We ran PBEsol on Ca2HgO3 (R-3m) and found that its ΔE_f is -2.22 eV per atom. We ran r2SCAN+D3(BJ) on trigonal SrSnSeO6 (No. 149) and found that its ΔE_f is -1.73 eV per atom. We ran AM05 on trigonal RbMgSbI6 (No. 149) and found that its ΔE_f is -0.92 eV per atom. We ran r2SCAN+SOC on tetragonal LaPdHgGa2 (No. 119) and found that its ΔE_f is -0.68 eV per atom. We ran PBEsol on monoclinic ordered InSb0.6As0.4 (No. 5) and found that its ΔE_f is -0.11 eV per atom. We ran PET-MAD-S 1.6 (machine-learned potential) on AgAlS2 (P3m1) and found that its ΔE_f is -0.86 eV per atom. We ran PET-OMAD-S (machine-learned potential) on rhombohedral Ba3Be3As2PH3 (No. 146) and found that its ΔE_f is -0.71 eV per atom. When tetragonal MgRh2B2 (No. 139) is calculated with TM, the ΔE_f is -0.41 eV per atom. When orthorhombic NiPSe (No. 31) is calculated with optB86b-vdW (remark: doubtful: it includes the strain energy of another functional's geometry), the ΔE_f is -0.32 eV per atom. When hexagonal Ti2Si3 (No. 194) is calculated with LDA, the ΔE_f is -0.44 eV per atom. We ran PET-MAD-S 1.6 (machine-learned potential) on orthorhombic ordered AlP0.8As0.2 (No. 44) and found that its ΔE_f is -0.71 eV per atom. When tetragonal LuRh2PtB (No. 123) is calculated with PBEsol, the ΔE_f is -0.86 eV per atom. We ran vdW-DF-cx on hexagonal Ti2Ge (No. 189) (remark: doubtful: it includes the strain energy of another functional's geometry) and found that its ΔE_f is -0.66 eV per atom. We ran TPSS on tetragonal LiLuS2 (No. 141) (remark: doubtful: it includes the strain energy of another functional's geometry) and found that its ΔE_f is -1.96 eV per atom. We ran LDA on orthorhombic ordered Sc0.5In0.5N (No. 65) and found that its ΔE_f is -1.10 eV per atom. When Y2FeZnC (P4/mmm) is calculated with PBEsol, the ΔE_f is -0.38 eV per atom. We ran vdW-DF-cx on trigonal SnTiS2Se2 (No. 156) (remark: doubtful: it includes the strain energy of another functional's geometry) and found that its ΔE_f is -0.90 eV per atom. We ran HSE06 on tetragonal Ti2Pd (No. 129) and found that its ΔE_f is -0.37 eV per atom. We ran r2SCAN on AuMg4 (I4/mmm) and found that its ΔE_f is -0.25 eV per atom. When orthorhombic AgIn (No. 38) is calculated with PBEsol, the ΔE_f is 0.01 eV per atom. We ran r2SCAN on orthorhombic ZrPtGeSi (No. 31) and found that its ΔE_f is -0.63 eV per atom. When monoclinic YScNb2O8 (No. 3) is calculated with r2SCAN, the ΔE_f is -3.39 eV per atom. When monoclinic Li2CdSiSe2Te2 (No. 5) is calculated with HSE06, the ΔE_f is -0.78 eV per atom. When hexagonal Zr3N (No. 182) is calculated with PBEsol, the ΔE_f is -1.03 eV per atom.